Simulation summary

r²SCAN gives the (110) Au$_2$GaSb surface (I$\bar{4}$2d, No. 122) (film thickness 8.0 Å) a computed electronic band gap of 0.00 eV.
HSEsol+SOC predicts that the (100) CsRbBr$_2$F$_2$ surface (I4mm, No. 107) (film thickness 4.2 Å) has a computed electronic band gap of 3.75 eV.
r2SCAN+rVV10 gives a neutral As vacancy in Al6P4AsSb (Pm) (48-atom cell, from the pure elements) (remark: doubtful: it includes the strain energy of another functional's geometry) a formation energy E$_f$ of 4.38 eV.
rev-vdW-DF2 gives a neutral As-on-Al antisite in In3AlAs4 (I-42m) (40-atom cell, from the pure elements) (remark: doubtful: it includes the strain energy of another functional's geometry) a formation energy E$_f$ of 2.19 eV.